Computed values

Task: estimate the r2SCAN result for AlCo in Pm-3m ([110] compression with full transverse and shear relaxation) (remark: not checked against measurements; run without spin, though a magnetic state lies lower at the highest stress).
Answer: compressive σ_ideal (Cauchy stress, first peak) 33.3 GPa, compressive strain (L0 − L)/L0 at the stress peak 12 % and ideal strength to Young's modulus ratio 0.094